Calculated properties

With DFT (r2SCAN), we obtain for an O atom (neighbours Ga at 1.84 Å (which has 3 O), In at 2.06 Å (5 O), In at 2.11 Å (6 O); 2.64 Å from the defect) at an O vacancy (charge +1; the missing O was bonded to 1 In, 2 Ga and 1 Zn; nearest metals Ga at 1.8 Å, Zn at 2.1 Å, In at 2.3 Å, Ga at 2.3 Å and Ga at 3.4 Å) in a-InGaZnO4 (remark: not checked against measurements; a learned potential made the glass; it may ionize in a larger cell; this form is never the stable one in HSE06) an A_iso(¹⁷O) of -46.9 MHz, a smallest-magnitude principal value of the ¹⁷O hyperfine tensor of -38.2 MHz, an intermediate-magnitude principal value of the ¹⁷O hyperfine tensor of -38.4 MHz and a ¹⁷O hyperfine coupling Azz (largest-magnitude principal value) of -64.0 MHz.